Calculated properties

Calculations on Zr2Al3 (P4/m) with HSE06 yield a theoretical E_gap of 0.00 eV.